Simulation summary

According to DFT-HSE06, a Cr_Al center in cubic GaAl3P4 in P-43m, No. 215 (an ordered alloy) has a distance from the Cr atom to its nearest neighbour, P (charge +1) of 2.33 Å, a displacement of the Cr atom from the lattice site (charge +1) of 0.01 Å, a distance from the Cr atom to its nearest neighbour, P (charge 0) of 2.37 Å, a displacement of the Cr atom from the lattice site (charge 0) of 0.09 Å, a distance from the Cr atom to its nearest neighbour, P (charge -1) of 2.42 Å and a displacement of the Cr atom from the lattice site (charge -1) of 0.00 Å.